Computed values

HSE run on Zr2Zn3In3 (Pmmm), Hf substituting for Zr, 1 in 8 finished: substitution energy E_sub = 0.55 eV
PBEsol+D3(BJ) run on Al2SrSe4 (Cccm), Ge_Al, 1 in every 16 substituted (remark: doubtful: it includes the strain energy of another functional's geometry) finished: substitution energy E_sub = 2.30 eV
MS-PBEl run on hafnium disilicide (C2/c), In_Hf, 1 in every 10 substituted (remark: doubtful: it includes the strain energy of another functional's geometry) finished: substitution energy E_sub = 4.86 eV
GGA-PBEsol run on TlFrCl3 (Fm-3m), Sn_Tl (site 1 of 2), 1 in every 8 substituted (remark: doubtful) finished: substitution energy E_sub = -1.05 eV
r²SCAN run on Al4Ga4NP7 (P1), Zn_Ga (site 1 of 4), 1 in every 8 substituted finished: substitution energy E_sub = 1.11 eV
MACE-MPA-0 (machine-learned potential) run on L21 AlCo2Nb, Ge_Al, 1 in every 8 substituted finished: substitution energy E_sub = 0.75 eV
r2SCAN+rVV10 run on Nb5Si3 (Fmmm), Au substituting for Si (site 2 of 3), 1 in 12 (remark: doubtful) finished: substitution energy E_sub = 2.35 eV
r2SCAN+D3(BJ) run on BaH2TeO2F4 (Pmn21), Bi substituting for Te, 1 in 4 (remark: doubtful: it includes the strain energy of another functional's geometry) finished: substitution energy E_sub = 0.61 eV
GGA-PBEsol run on V2Y2O7 (C2/m), Cl_O (site 3 of 3), 1 in every 21 substituted finished: substitution energy E_sub = 2.84 eV
LDA run on chalcopyrite silver indium sulfide (I-42d), Rh_In, 1 in every 8 substituted (remark: doubtful: it includes the strain energy of another functional's geometry) finished: substitution energy E_sub = 2.19 eV
HSE run on Ti3Sc (P6_3/mmc), Hf_Sc, 1 in every 6 substituted finished: substitution energy E_sub = -0.25 eV
PET-OMat-S (machine-learned potential) run on Ni3RhFe4 (Pmma), Pd_Rh, 1 in every 4 substituted finished: substitution energy E_sub = 0.00 eV
SevenNet-0 (machine-learned potential) run on brownmillerite dicalcium aluminate, Pd_Al (4-fold site), 1 in every 8 substituted finished: substitution energy E_sub = 7.51 eV
GGA-PBEsol run on Ni (Fm-3m), Zr substituting for Ni, 1 in 27 finished: substitution energy E_sub = -0.92 eV
r2SCAN+D3(BJ)-ATM+SOC run on WScMg2O6 (R3), Ca_Mg (site 2 of 2), 1 in every 8 substituted (remark: doubtful: it includes the strain energy of another functional's geometry) finished: substitution energy E_sub = -0.40 eV
r²SCAN run on Co4Hf2ScSi4 (C2/m), Zr_Hf, 1 in every 6 substituted finished: substitution energy E_sub = 0.00 eV
HSE run on Al2GaIn3Sb6 (P2), Ge_In (site 1 of 2), 1 in every 6 substituted (remark: doubtful: it includes the strain energy of another functional's geometry) finished: substitution energy E_sub = 1.29 eV
PET-MAD-S 1.6 (machine-learned potential) run on MoTaS3Se (Cm), I_S (site 1 of 3), 1 in every 18 substituted (remark: doubtful: it includes the strain energy of another functional's geometry) finished: substitution energy E_sub = 0.89 eV
N12 run on AgCl (R3m), S substituting for Cl (site 2 of 4), 1 in 16 (remark: doubtful: it includes the strain energy of another functional's geometry) finished: substitution energy E_sub = 1.88 eV
LDA run on In6AlP6As (P1), Se substituting for P (site 4 of 6), 1 in 12 (remark: doubtful: it includes the strain energy of another functional's geometry) finished: substitution energy E_sub = 0.24 eV
MS-B86bl run on Ga2ScLa (P4/mmm), Hf_La, 1 in every 8 substituted (remark: doubtful: it includes the strain energy of another functional's geometry) finished: substitution energy E_sub = 1.40 eV
GGA-PBEsol run on cation-ordered rock-salt lithium orthoniobate, Zn_Nb, 1 in every 4 substituted finished: substitution energy E_sub = 10.82 eV
HSE run on cotunnite HfO2 (Pnma), Sn substituting for Hf, 1 in 8 (remark: doubtful: it includes the strain energy of another functional's geometry) finished: substitution energy E_sub = 6.85 eV
r2SCAN+rVV10 run on AlGa2ScN4 (Amm2), Se_N (next to 1 Al, 2 Ga and 1 Sc), 1 in every 16 substituted finished: substitution energy E_sub = 3.35 eV